{"compound": "amorphous 1:1:4 indium-gallium-zinc oxide", "system": "In atom (bonded to 5 O; to 4 O without the defect; 3.18 Å from the defect) at an O vacancy holding one H (charge +1; as H on metal; the missing O was bonded to 1 In and 2 Zn; nearest metals Zn at 1.7 Å, Zn at 1.7 Å, Zn at 2.8 Å, In at 3.0 Å and In at 3.3 Å)", "method": "HSE06 on r²SCAN geometries", "remark": "such values missed their lab check, which had only other elements; a learned potential made the glass; includes a lasting rearrangement of the glass", "indium-115 quadrupolar coupling C_Q [MHz]": 235}